Simulation summary

BrCuS2 (P21/c) | r²SCAN+rVV10 | in-plane effective electron mass m*e,∥: 1.3 m_e | conduction-band density-of-states effective mass: 3.6 m_e | effective density of states in the conduction band at 300 K: 1.7e+20 cm⁻³ | ΔE to next CB: 0.00 eV | effective mass of holes: 1.5 m_e | in-plane hole effective mass: 1.1 m_e
AgS2O6Cl2 (P-1) | r²SCAN+rVV10 | in-plane effective electron mass m*e,∥: 6.3 m_e | conduction-band density-of-states effective mass: 13 m_e | effective density of states in the conduction band at 300 K: 1.2e+21 cm⁻³ | energy separation to the next conduction band of the same spin: 3.56 eV | effective mass of holes: 5.5 m_e | in-plane hole effective mass: 3.9 m_e
BrCl4CoFe (C2/m) | r²SCAN+U+rVV10 | in-plane effective electron mass m*e,∥: 17 m_e | conduction-band density-of-states effective mass: 13 m_e | effective density of states in the conduction band at 300 K: 1.2e+21 cm⁻³ | energy separation to the next conduction band of the same spin: 0.02 eV | effective mass of holes: 38 m_e | in-plane hole effective mass: 31 m_e
monocarbonate AFm (Ca4Al2(CO3)(OH)12·5H2O) | r²SCAN+rVV10 | in-plane effective electron mass m*e,∥: 0.54 m_e | conduction-band density-of-states effective mass: 0.56 m_e | effective density of states in the conduction band at 300 K: 1e+19 cm⁻³ | ΔE to next CB: 1.09 eV | density of states effective mass of holes: 22 m_e | effective density of states for holes at T = 300 K: 2.6e+21 cm⁻³
SnGe3Se4 (Pm) | r²SCAN+rVV10 | in-plane effective electron mass m*e,∥: 0.63 m_e | conduction-band density-of-states effective mass: 1.4 m_e | effective density of states in the conduction band at 300 K: 4.1e+19 cm⁻³ | ΔE to next CB: 0.22 eV | effective mass of holes: 0.48 m_e | in-plane hole effective mass: 0.36 m_e
Br2PdSe (P-1) | r²SCAN+rVV10 | in-plane effective electron mass m*e,∥: 0.71 m_e | conduction-band density-of-states effective mass: 1.1 m_e | effective density of states in the conduction band at 300 K: 3e+19 cm⁻³ | ΔE to next CB: 0.01 eV | effective mass of holes: 1.3 m_e | in-plane hole effective mass: 1.5 m_e
FeC6N2H4Br2 (Pmc21) | r²SCAN+rVV10 | in-plane effective electron mass m*e,∥: 2.8 m_e | conduction-band density-of-states effective mass: 3.2 m_e | effective density of states in the conduction band at 300 K: 1.4e+20 cm⁻³ | energy separation to the next conduction band of the same spin: 0.00 eV | effective mass of holes: 26 m_e | in-plane hole effective mass: 37 m_e
H8LiNO8P2 (P21/c) | r²SCAN+rVV10 | in-plane effective electron mass m*e,∥: 0.52 m_e | conduction-band density-of-states effective mass: 0.52 m_e | effective density of states in the conduction band at 300 K: 9.5e+18 cm⁻³ | ΔE to next CB: 0.88 eV | effective mass of holes: 27 m_e | in-plane hole effective mass: 48 m_e
Ca2(CN2)I2 (C2/m) | r²SCAN+rVV10 | in-plane effective electron mass m*e,∥: 0.88 m_e | conduction-band density-of-states effective mass: 1.8 m_e | effective density of states in the conduction band at 300 K: 6e+19 cm⁻³ | ΔE to next CB: 0.10 eV | effective mass of holes: 0.95 m_e | in-plane hole effective mass: 0.67 m_e
Tl2ReI4Cl2 (C2/m) | r²SCAN+rVV10 | in-plane effective electron mass m*e,∥: 0.91 m_e | conduction-band density-of-states effective mass: 2.0 m_e | effective density of states in the conduction band at 300 K: 6.9e+19 cm⁻³ | energy separation to the next conduction band of the same spin: 0.34 eV | effective mass of holes: 1.5 m_e | in-plane hole effective mass: 1.5 m_e
BiCl6La (C2/m) | r²SCAN+rVV10 | in-plane effective electron mass m*e,∥: 1.7 m_e | conduction-band density-of-states effective mass: 6.8 m_e | effective density of states in the conduction band at 300 K: 4.5e+20 cm⁻³ | ΔE to next CB: 0.00 eV | effective mass of holes: 1.2 m_e | in-plane hole effective mass: 0.84 m_e
Br3Rh (C2/m) | r²SCAN+rVV10 | in-plane effective electron mass m*e,∥: 2.0 m_e | conduction-band density-of-states effective mass: 2.3 m_e | effective density of states in the conduction band at 300 K: 9e+19 cm⁻³ | ΔE to next CB: 0.04 eV | effective mass of holes: 2.0 m_e | in-plane hole effective mass: 1.7 m_e